Calculated properties

At the r2SCAN+rVV10 level, the band of the O-H stretch of OH bonded to Si (2 modes per cell) at the reacting site after the step O-H* + O-HfCl3* → (O)2HfCl2* + HCl (earlier: HfCl4 binds at O-H and loses Cl as HCl) on OH-terminated amorphous SiO₂ (4.1 OH nm⁻²) (cell area 1.5 nm²) (remark: one small patch, and a learned potential made the glass; the product may have lower forms) shows an average length of the stretching bonds of 0.961 Å and a Cartesian spring constant between the bonded atoms along the internuclear axis of 50.4 eV/Å².
At the PBEsol level, wurtzite-structure AlN alloyed with In at 8.33% cation-site occupancy, In atoms filling entire columns along c (relaxed lattice, Al₄₄In₄N₄₈ simulation cell) (remark: the same calculation in r2SCAN+rVV10 missed its lab check) shows a kt² of 6.6 %.